According to hybrid DFT (HSE06), SrAg2Zn2 in I4/mmm (remark: doubtful: it relaxed to a cell whose proportions differ from the given one's by over 8%) has a density of states within about 0.2 eV of the Fermi level of 0.404 states/eV per atom.
According to DFT-PBEsol, WPd3 in I4/mmm (P = 2.5 GPa) has a density of states within about 0.2 eV of the Fermi level of 0.646 states/eV per atom and a mean Fermi velocity of 3.972 10⁵ m/s.
At the DFT (r2SCAN) level, Ti3ZnB4 in Pmmm shows a density of states within about 0.2 eV of the Fermi level of 0.183 states/eV per atom.
At the DFT (r2SCAN) level, TaPt8 in I4/mmm shows a density of states within about 0.2 eV of the Fermi level of 0.827 states/eV per atom.
At the optB88-vdW level, molybdenum monocarbide (MoC) in Cmcm (keeping the MoB lattice) shows a density of states within about 0.2 eV of the Fermi level of 0.504 states/eV per atom and a mean Fermi velocity of 5.119 10⁵ m/s.
According to DFT (LDA), MnZnSn in P4/nmm (keeping the MnZnGe lattice) has a density of states within about 0.2 eV of the Fermi level of 0.628 states/eV per atom, a spin polarisation near the Fermi level of -34.93 % and a largest spin moment on one atom of 2.096 μB.
At the PBEsol+SOC level, Ba2VO4 in I4/mmm ((100)-plane biaxial strain: +1%) shows a density of states within about 0.2 eV of the Fermi level of 0.558 states/eV per atom, a largest spin moment on one atom of 0.705 μB and a largest orbital moment on one atom, in size of 0.043 μB.
At the DFT (r2SCAN) level, BaAg2Si2 in I4/mmm (-1% biaxial strain in the (110) plane) shows a density of states within about 0.2 eV of the Fermi level of 0.354 states/eV per atom, an energy relative to the unstrained cell of 1.771 meV/atom and a mean in-plane stress, positive in tension of -1.327 GPa.
According to hybrid DFT (HSE06), HfN in P63/mmc (on the lattice of NbN) has a density of states within about 0.2 eV of the Fermi level of 0.233 states/eV per atom and a mean Fermi velocity of 8.929 10⁵ m/s.
According to vdW-DF2, ScHfZr3 in Cm ((001)-plane biaxial strain: +2.4%) has a density of states within about 0.2 eV of the Fermi level of 1.677 states/eV per atom, an energy relative to the unstrained cell of 9.972 meV/atom and a mean in-plane stress, positive in tension of 2.679 GPa.
According to AM05, NbMo2RuN4 in P3m1 has a density of states within about 0.2 eV of the Fermi level of 0.524 states/eV per atom.
At the DFT-PBEsol level, ordered Sn0.25Ge0.125Si0.625 in P3m1 shows a density of states within about 0.2 eV of the Fermi level of 0.103 states/eV per atom, a shear modulus (Hill average) of 40.15 GPa, a Young's modulus (Hill average) of 101.3 GPa, an elastic constant C11 of 123.6 GPa, an elastic constant C12 of 51.24 GPa and an elastic constant C13 of 30.97 GPa.
According to revTPSS, Lu3As2S in P-3m1 (keeping the Sc3As2S lattice) has a density of states within about 0.2 eV of the Fermi level of 0.215 states/eV per atom.
At the DFT (r2SCAN) level, In4N2PAs in Pm (shear strain of +6.75% between the [010] and [001] directions) shows a density of states within about 0.2 eV of the Fermi level of 0.114 states/eV per atom, an energy relative to the unstrained cell of 9.451 meV/atom and a shear stress of 2.134 GPa.
At the HISS level, La2CdAl7 in P4mm (remark: doubtful: the average over energy may be far from the value at the Fermi level itself, and can even change the other way) shows a density of states within about 0.2 eV of the Fermi level of 0.346 states/eV per atom.
At the rev-vdW-DF2 level, ZrPt2S2Se4 in P3m1 (shear strain of +4.5% between the [11-20] and [1-100] directions) shows a density of states within about 0.2 eV of the Fermi level of 0.126 states/eV per atom.
According to DFT (r2SCAN), MoFe3 in I4/mmm (remark: doubtful: it relaxed to a cell whose proportions differ from the given one's by over 8%) has a density of states within about 0.2 eV of the Fermi level of 0.704 states/eV per atom, a mean Fermi velocity of 3.962 10⁵ m/s, a spin polarisation near the Fermi level of -8.84 %, an elastic constant C11 of 167.4 GPa, an elastic constant C12 of 321.3 GPa and an elastic constant C13 of 120.8 GPa.
At the vdW-DF level, HfSe in P-6m2 (keeping the TiSe lattice) shows a density of states within about 0.2 eV of the Fermi level of 0.078 states/eV per atom.
According to DFT (r2SCAN), Nb6SbAl in Pm-3 has a density of states within about 0.2 eV of the Fermi level of 1.291 states/eV per atom.
According to DFT-PBEsol, MgScIrCu in F-43m has a density of states within about 0.2 eV of the Fermi level of 0.542 states/eV per atom, a mean Fermi velocity of 5.024 10⁵ m/s, a shear modulus (Hill average) of 40.98 GPa, a Young's modulus (Hill average) of 110.8 GPa, an elastic constant C11 of 150.2 GPa and an elastic constant C12 of 112.7 GPa.
According to DFT-PBEsol, NbMo2Si6 in C222 ((001)-plane biaxial strain: -2%) has a density of states within about 0.2 eV of the Fermi level of 0.301 states/eV per atom, an energy relative to the unstrained cell of 16.08 meV/atom and a mean in-plane stress, positive in tension of -9.818 GPa.
According to MS-PBEl, ZrPdSn in P63mc has a density of states within about 0.2 eV of the Fermi level of 0.264 states/eV per atom.
At the rVV10 level, TaVSn in Imma (on the lattice of TaVGa) shows a density of states within about 0.2 eV of the Fermi level of 0.726 states/eV per atom.
According to HSE12s, Ti2FeIr2PdAl2 in P-4m2 (under biaxial strain of +2% in the (001) plane, other dimensions fixed) has a density of states within about 0.2 eV of the Fermi level of 0.376 states/eV per atom, a spin polarisation near the Fermi level of 25.57 % and a largest spin moment on one atom of 3.034 μB.